Computed values

When a neutral oxygen vacancy in 6H-perovskite Ba3NdRu2O9 in P63/mmc (Wyckoff site 6h, x = 0.51, y = 0.02, z = 0.25, oxygen-rich growth) is calculated with r2SCAN meta-GGA, the defect formation energy is 3.7 eV.
We ran r2SCAN meta-GGA on the intermetallic Sr21In8Pb7(100) surface in Fm-3m (terminated by 4 Sr, with 4 Sr and 4 In beneath and, on the other side, Sr5Pb5-terminated, with 4 Sr beneath) and found that its mean surface energy is 0.59 J/m² and its mean tensile surface stress averaged over directions is 0.0 N/m.